Calculated properties

Crystal  Space group  Theory  Calculated bandgap energy [eV]
orthorhombic Al1 Pd5  Pnma  r2SCAN  0.00
rhombohedral B2 Mg1 O6 Sn1  R-3  G0W0 with spin-orbit coupling  7.04